Calculated properties

InGaZnO4 (amorphous, low density, 4.75 g/cm³), O atom (bonded to 2 In, 1 Ga and 1 Zn at 1.89 to 2.30 Å), non-defective cell, melt-quench realization 8 | LAK on r2SCAN geometries (remark: such values missed their lab check; a learned potential made the glass) | C_Q (e²qQ/h) of ¹⁷O: -1.69 MHz